According to r2SCAN+rVV10, a 6-atom Pd cluster on monolayer MoTe2 (lowest form found, unreacted with the surface) (remark: this method missed its lab check; rests on an intact structure that is metastable against reacting with the surface) has a reaction energy for dissociation into adsorbed fragments of 4 and 2 atoms of 0.96 eV and a reaction energy for dissociation into adsorbed fragments of 3 and 3 atoms of 0.75 eV.

According to r2SCAN+rVV10, a 6-atom Zn cluster on Mo(110), with half a layer of O in threefold hollows (2×1) (lowest form found, unreacted with the surface) (remark: this method missed its lab check; a larger cell may hold a lower, longer shape; rests on an intact structure that is metastable against reacting with the surface; the flat form isn't level) has a reaction energy for dissociation into adsorbed fragments of 4 and 2 atoms of 0.48 eV.

At the PBEsol level, a cluster of 6 indium atoms on a silanized, (101)-oriented α-cristobalite SiO2 substrate with 2.4 trimethylsilyloxy and 2.4 OH groups per square nanometre (lowest form found, unreacted with the surface) (remark: the same calculation in r2SCAN+rVV10 missed its lab check; may include a change of the surface itself; includes a change of depth between the clusters) shows a reaction energy for dissociation into adsorbed fragments of 4 and 2 atoms of 2.99 eV.